First-principles data

Task: estimate the PBEsol result for BaPbW2O6 in Fm-3m.
Answer: bulk modulus B 214 GPa

Q: What does PBEsol+DMFT give for CuAu2Mo in P4/mmm?
A: The theoretical band gap Eg is 0.0 eV.

Q: What does r2SCAN give for RhPtMo2 in I4/mmm?
A: The resistivity ρ at 300 K is 16 micro-ohm cm.

Task: estimate the vdW-DF-cx result for Mg3Ca in Fm-3m (remark: doubtful: the k-mesh, or the interpolation on it, may be too coarse).
Answer: density of states within about 0.2 eV of the Fermi energy 0.585 states/eV per atom and mean Fermi velocity ⟨vF⟩ 6.392 10⁵ m/s

Q: What does r2SCAN give for SnBaF6 in R-3m?
A: The average volume per atom is 15 A^3/atom.

Q: What does MACE-MPA-0 (machine-learned potential) give for SnSr4Te5 in I4/mmm (remark: without LO-TO splitting)?
A: The highest-frequency Γ mode without LO–TO splitting is 134 1/cm.

Task: estimate the SevenNet-l3i5 (machine-learned potential) result for Nb2Ta4C5N in Cm.
Answer: Voigt–Reuss–Hill shear modulus 146.7 GPa, modulus of elasticity (Hill average) 377.4 GPa, highest Γ-point phonon frequency of the simulation cell 673.4 1/cm, alloy formation enthalpy from the Amm2 parent compounds Ta2NbN3 and Ta2NbC3 8.661 meV/atom, νH 0.286 and vL (polycrystal) 6.469 km/s

Q: What does PET-MAD-S 1.6+D3(BJ) (machine-learned potential) give for WSTe in P-3m1 (biaxial ε∥ = +0.8%, (0001) plane)?
A: The average volume per atom is 22 A^3/atom.

Q: What does r2SCAN give for AuBe5-type Ni5Zr?
A: The average volume per atom is 12 A^3/atom.

Q: What does r2SCAN give for MoSi2-type PdTi2 in I4/mmm?
A: The in-plane ρλ product is 10.25 10⁻¹⁶ Ω m² and the ρλ product along [001] is 14.14 10⁻¹⁶ Ω m².

Q: What does r2SCAN give for ordered Si0.5Sn0.5 in P3m1 (biaxial ε∥ = +2.4%, (10-10) plane)?
A: The average volume per atom is 28 A^3/atom.

Task: estimate the AM05 result for NbNaS3 in R-3.
Answer: formation enthalpy -0.9 eV per atom

Q: What does PBEsol+DMFT give for HgMn2Mg3Te6 in P3m1 (remark: not the ground state)?
A: The maximum dynamically screened moment of a d shell in the paramagnetic state is 4.839 Bohr magnetons and the maximum short-time (τ = 0) d-shell moment is 4.856 Bohr magnetons.

Task: estimate the r2SCAN result for ordered MgS0.5Se0.5 in I4_1/amd (external pressure of 2 GPa) (remark: without LO-TO splitting).
Answer: highest-frequency Γ mode without LO–TO splitting 302 1/cm

Q: What does SevenNet-0 (machine-learned potential) give for Mg2HgO3 in R-3m?
A: The minimum optical phonon frequency ω_min at the Γ point (imaginary modes negative) is 90.57 1/cm.

Task: estimate the PET-MAD-S 1.6 (machine-learned potential) result for Ca3SiF2 in Cmcm.
Answer: formation enthalpy -2.3 eV per atom

Q: What does MACE-MPA-0+D3(BJ) (machine-learned potential) give for La2S3 in Pnma?
A: The formation enthalpy is -2.4 eV per atom.
Experimentally, La2S3 (Pnma) has a formation enthalpy of -1184.1 kJ/mol (rhomb, 298 K).

Task: estimate the mBJ result for ZrHf2S2Se4 in C2/m.
Answer: hole effective mass (harmonic mean over directions) 0.750 mₑ

Task: estimate the r2SCAN+D3(BJ) result for Cs6OS2 in P-3m1.
Answer: minimum optical phonon frequency ω_min at the Γ point (imaginary modes negative) -29.23 1/cm, average ε∞ 3.879, static refractive index n(0) averaged over directions 1.970 and birefringence Δn (ne − no) 0.014

Q: What does MACE-MPA-0 (machine-learned potential) give for Cu8PdPt in P4/m (on the lattice of Ir8PdPt)?
A: The minimum optical phonon frequency ω_min at the Γ point (imaginary modes negative) is 75.07 1/cm.

Task: estimate the v2-sregTM result for Y2AlInCl8 in P-1 (remark: doubtful).
Answer: average electron effective mass 0.98 mₑ

Q: What does r2SCAN give for Pb2HgI3Cl in Cm?
A: The formation enthalpy is -0.8 eV per atom.

Task: estimate the PBEsol result for SnCoGe in F-43m.
Answer: formation enthalpy -0.1 eV per atom

Q: What does r2SCAN+D3(BJ) give for SO2 in C2/c?
A: The theoretical lowest direct bandgap is 2.969 eV.